DFT results

Q: What does r2SCAN meta-GGA give for Cu2GaAlO2(AsO4)2 [P21, #4]?
A: The net spin moment is 0.00 μB/atom.

Task: estimate the r2SCAN+U result for CuNiCoO4 [Imma].
Answer: net spin moment 0.00 μB/atom

Q: What does r2SCAN+rVV10 give for C26H24CuF2N4O8 [P-1, #2]?
A: The net spin moment is 0.02 μB/atom.

Q: What does r2SCAN meta-GGA give for NiCo16FeS16 [P4/mmm]?
A: The net spin moment is 0.00 μB/atom.